Simulation summary

HISS run on quartz (silica) (P3_221), S-Sn pair (S_O–Sn_Si), net spin 1 μB at charge +3 and 0 μB at charge +2, in a metastable form at charge +3 (remark: it has rearranged away from the named sites; one charge is never the lowest (negative U); an unsure charge correction; such values missed their lab check) finished: Franck–Condon shift dFC in charge state +3, from the geometry of charge state +2 = 1.27 eV, Huang–Rhys factor on the q = +3 potential energy surface, starting from the q = +2 structure = 45, effective phonon energy at charge +3, +3/+2 configuration coordinate = 22 meV, Franck–Condon shift dFC in charge state +2, from the geometry of charge state +3 = 1.37 eV, Huang–Rhys factor on the q = +2 potential energy surface, starting from the q = +3 structure = 48, effective phonon energy at charge +2, +3/+2 configuration coordinate = 23 meV
r2SCAN run on 3C-silicon carbide, Si self-interstitial (Si_i), net spin 1 μB at charge +3 and 2 μB at charge +2 (remark: the spin is unsure; depends on the cell's size; such values missed their lab check) finished: Franck–Condon shift dFC in charge state +3, from the geometry of charge state +2 = 0.13 eV, Huang–Rhys factor on the q = +3 potential energy surface, starting from the q = +2 structure = 1.4, effective phonon energy at charge +3, +3/+2 configuration coordinate = 63 meV, Franck–Condon shift dFC in charge state +2, from the geometry of charge state +3 = 0.12 eV, Huang–Rhys factor on the q = +2 potential energy surface, starting from the q = +3 structure = 1.4, effective phonon energy at charge +2, +3/+2 configuration coordinate = 55 meV
HISS run on wurtzite GaN (P63mc), Fe on Ga's site next to interstitial N, net spin 4 μB at charge 0 and 3 μB at charge -1 (remark: such values missed their lab check) finished: Franck–Condon shift dFC in charge state 0, from the geometry of charge state -1 = 0.52 eV, Huang–Rhys factor on the q = 0 potential energy surface, starting from the q = -1 structure = 12, effective phonon energy at charge 0, 0/-1 configuration coordinate = 37 meV, Franck–Condon shift dFC in charge state -1, from the geometry of charge state 0 = 0.52 eV, Huang–Rhys factor on the q = -1 potential energy surface, starting from the q = 0 structure = 11, effective phonon energy at charge -1, 0/-1 configuration coordinate = 39 meV
HSE06 run on bixbyite indium(III) oxide (Ia-3), Ag-on-In substitution (Ag_In), on the In site with 6 O neighbours at a mean 2.19 Å, net spin 0 μB at charge 0 and 1 μB at charge -1 (remark: such values missed their lab check) finished: Franck–Condon shift dFC in charge state 0, from the geometry of charge state -1 = 0.96 eV, Huang–Rhys factor on the q = 0 potential energy surface, starting from the q = -1 structure = 20, effective phonon energy at charge 0, 0/-1 configuration coordinate = 42 meV, Franck–Condon shift dFC in charge state -1, from the geometry of charge state 0 = 1.08 eV, Huang–Rhys factor on the q = -1 potential energy surface, starting from the q = 0 structure = 25, effective phonon energy at charge -1, 0/-1 configuration coordinate = 39 meV
r2SCAN run on α-Al2O3 (R-3c), Ge on Al's site next to a vacancy of O, net spin 0 μB at charge -1 and 1 μB at charge -2 (remark: a lower electronic state was found; such values missed their lab check) finished: Franck–Condon shift dFC in charge state -1, from the geometry of charge state -2 = 1.59 eV, Franck–Condon shift dFC in charge state -2, from the geometry of charge state -1 = 2.11 eV
HISS run on β-silicon nitride, Mg-Ti pair (Mg_Si–Ti_Si), net spin 0 μB at charge 0 and 1 μB at charge -1, in a metastable form at charge -1 (remark: from an extrapolated curve; such values missed their lab check) finished: Franck–Condon shift dFC in charge state 0, from the geometry of charge state -1 = 2.36 eV
DD-RSH-CAM run on germanium, substitutional Ag dopant (Ag_Ge) (remark: an unsure finite-size correction; unreliable, as a larger cell changes the relaxation energy greatly; this method missed its lab check on levels) finished: structural relaxation energy after a defect of charge 0 captures an electron = 0.13 eV
HISS run on anatase titanium dioxide, Zn-on-Ti substitution (Zn_Ti), net spin 2 μB at charge +2 and 1 μB at charge +1 (remark: the same atoms are lower as another defect; from an extrapolated curve; such values missed their lab check) finished: Franck–Condon shift dFC in charge state +2, from the geometry of charge state +1 = 1.49 eV, Huang–Rhys factor on the q = +2 potential energy surface, starting from the q = +1 structure = 32